Computed values

We ran ωB97X-D3(BJ) on the gas-phase oxidative addition Pt(CH3)2(CO) + Cl2 → Pt(CH3)2Cl2(CO) and found that its Hirshfeld charge of Pt in the first reactant is 0.26 e, its second-reactant Cl-Cl bond length for the bond that reacts is 1.98 Å, its Mayer bond index of the reacting Cl–Cl bond of the second reactant is 1.10 and its Hirshfeld charge of the reacting Cl atom in the second reactant is 0 e.